Simulation summary

Task: estimate the r2SCAN+rVV10 result for a surface Ga atom (bonded to 4 O, and to Cl of the adsorbate; 2.3 Å below the adsorbate-free surface's top heavy atom) beside the adsorbed product of the step O-H* + O-ZrCl3* → (O)2ZrCl2* + HCl (earlier: ZrCl4 binds at O-H and loses Cl as HCl) on InGaZnO4 (amorphous, 6.9 surface OH per nm²) (θ = 0.86 nm⁻²) (remark: one small patch, and a learned potential made the glass; the surface is metastable, as it has a lower form; the product may have lower forms).
Answer: shortest Ga–O bond 1.85 angstrom, maximum Ga–O bond length 1.95 angstrom and r(Ga_surf–Cl_ads) 2.60 angstrom

Q: What does HISS give for an N dangling bond (backed by two Si) with added H near the interface of Si3N4 on the polar faces of GaN (5.3 Å into the amorphous Si3N4 from interface 1, the Ga face, (0001), of GaN against Si3N4) (remark: one site in one model; shallow levels aren't counted; a lower structure may be missing; a form with H as a separate proton is probably lower)?
A: The thermodynamically stable charge state for all Fermi levels in the GaN gap is 0.00 e.

Q: What does RPBE on rescaled r2SCAN geometries give for a freestanding 1.86 nm thick membrane with (110) surface orientation, made of ruthenium silicide RuSi (Pm-3m) (9-monolayer film, J ∥ [001], 300 K) (remark: not checked against measurements)?
A: The ballistic conductance per unit width at E − E_F = -0.2 eV is 16.1 G₀/nm, the ballistic conductance per unit width at E − E_F = -0.1 eV is 16.5 G₀/nm, the ballistic conductance per unit width at E − E_F = +0.1 eV is 15.2 G₀/nm and the ballistic conductance per unit width at E − E_F = +0.2 eV is 13.4 G₀/nm.

Q: What does r2SCAN+rVV10 give for the band of the O-H stretch of hydrogen-bonded OH bonded to Si (the lower in wavenumber of 2 such; 4 modes per cell) at the reacting site before the step O-H* + HfCl4 → O-HfCl3* + HCl on α-quartz SiO2(0001) with 9.7 geminal silanols per nm² (1.4 nm² cell) (remark: such values missed their lab check in r2SCAN+rVV10; rough for a hydrogen-bonded group)?
A: The fundamental frequency in the Morse oscillator model is 3171 cm-1.

Q: What does r2SCAN on HSE06 geometries give for a pair made of substitutional gallium and substitutional selenium (GaSi–SeSi) in Si (charge 0, spin 1/2, about C3v symmetry, nucleus: Se with 3 Si at 2.49 Å and 1 Ga at 2.63 Å, part of the defect, 2.49 Å from the atom with the most spin) (remark: probably depends on the cell's size)?
A: The site spin magnetisation (Voronoi-cell integration) is 0.029 electrons.

Task: estimate the r2SCAN+rVV10//rev-vdW-DF2 result for SiH3Cl* → SiH3* + Cl* on the Si-terminated TaSi2(10-12) surface with 3.9 N(CH3)2/nm² preadsorbed (supercell area of 1.53 nm²) (remark: not checked against measurements; a pose with a barely broken bond is lower; an adsorbed state may be short-lived; the surface itself rearranges; the layer rearranges into a higher form than its reference, and a lower one may exist).
Answer: ΔE of reaction with adsorbates at infinite separation -0.68 eV

Task: estimate the r2SCAN with half a core hole result for an O atom (neighbours Zn at 1.82 Å (which has 3 O), Zn at 1.86 Å (4 O), Zn at 1.97 Å (4 O); 3.28 Å from the defect) at an O vacancy (charge 0; the missing O was bonded to 2 Ga and 2 Zn; nearest metals Ga at 1.4 Å, Ga at 1.6 Å, Zn at 2.3 Å, Zn at 2.8 Å and Zn at 2.9 Å) in amorphous gallium zinc oxide with an atomic Ga:Zn ratio of 1:1 (1 eV broadening, energies calibrated against the measured ZnO peak) (remark: not checked against measurements; a learned potential made the glass).
Answer: cross section at the 1st of 3 maxima in the O K-edge NEXAFS spectrum 1.00 Mb, maximum cross-section σ_max of O K-edge absorption peak 2 of 3 0.49 Mb and σ_peak (O K-edge XAS, peak 3 of 3) 0.57 Mb

Task: estimate the PBE0-D3(BJ)//ωB97X-D3(BJ) result for the reactant-side complex along the gas-phase abstraction path from MoO2F2 + SiCl3 to MoO2F + SiCl3F (multiplicity: doublet) (remark: not checked against measurements).
Answer: enthalpy relative to the separated reactants at 298 K -13.3 kJ mol⁻¹